formula  space group  system  functional  lowest optical phonon at the zone centre (negative if imaginary) [cm⁻¹]
Zr$_{3}$VIn$_{2}$C$_{2}$  P3m1  -  PET-MAD-S 1.6 (machine-learned potential)  53.70
RbLiZnF6  P312  +0.75% uniaxial strain along [0001]  HSE  -441.2
CoAlGe  P4/nmm  +1% biaxial strain in the (110) plane  PET-OMat-S (machine-learned potential)  133.6
Cd$_{5}$ZnS$_{5}$Te  Cm  -  GGA-PBEsol  -48.49
BaO  P6$_{3}$/mmc  -  vdW-DF2  87.22
CsCl-type RuAl  -  -3% uniaxial strain along [111]  rev-vdW-DF2  298.5
Ag$_{4}$SnSb  P4/mmm  -  PET-OMat-S (machine-learned potential)  44.43
Li5NbO5  C2/m  -  r²SCAN  19.83